## low-density amorphous InGaZnO4 (5.24 g/cm³), Ga atom (bonded to 4 O at 1.86 to 1.94 Å), quenched, defect-free, sample ID 2
LAK on r2SCAN geometries results
remark: such values missed their lab check; a learned potential made the glass
quadrupole interaction constant C_Q of the ⁷¹Ga nucleus: 20.2 MHz